Within DFT-r2SCAN, cubic AlTe (Fm-3m) is found to have a ρ_calc of 5.150 g cm⁻³, a ⟨d_NN⟩ of 2.921 Å, a lattice constant a of 5.842 Å and an Al–neighbour distance averaged over the 6 closest atoms of 2.921 Å.

orthorhombic HfZrTiAlN (Amm2) ((1,1) superlattice) was studied in DFT-r2SCAN, where its ρ_calc equals 7.441 g cm⁻³, its ⟨d_NN⟩ equals 2.305 Å, its lattice constant a equals 8.828 Å, its b equals 3.245 Å, its length of lattice vector c equals 11.17 Å and its Zr–neighbour distance averaged over the 2 closest atoms equals 2.248 Å.

A15 Nb3Sn (Pm-3n) was studied in DFT-r2SCAN, where its ρ_calc equals 8.841 g cm⁻³, its ⟨d_NN⟩ equals 2.731 Å, its lattice constant a equals 5.305 Å and its Nb–neighbour distance averaged over the 14 closest atoms equals 3.083 Å. Measurements on it find a density of 8.91 g/cm³ (x-ray lattice parameters) and a = 5.289 Å (beta-W type, polycrystal, X-ray diffraction).

Within DFT-HSE06, trigonal Ca2MgBeSb2H2 (P3m1) ((1,1) superlattice) is found to have a ρ_calc of 3.756 g cm⁻³, a ⟨d_NN⟩ of 2.115 Å, a lattice constant a of 4.327 Å, a length of lattice vector c of 9.788 Å, an average distance between each Be atom and its closest neighbour of 1.439 Å and an average distance between each Mg atom and its closest neighbour of 1.879 Å.

trigonal Y3AsTe2 (P-3m1) was studied in DFT-r2SCAN, where its ρ_calc equals 5.958 g cm⁻³, its ⟨d_NN⟩ equals 2.974 Å, its lattice constant a equals 4.245 Å, its length of lattice vector c equals 10.66 Å and its As–neighbour distance averaged over the 6 closest atoms equals 2.875 Å.